When ZnInP [R-3m] is calculated with r²SCAN, the bulk resistivity times mean free path along the axis where the product is largest is 40.3 ×10⁻¹⁶ Ω m².
When Fe3NiP4 [Pm, #6] is calculated with r²SCAN, the bulk resistivity times mean free path along the axis where the product is largest is 34.9 ×10⁻¹⁶ Ω m² and the current spin polarisation P is 34 %.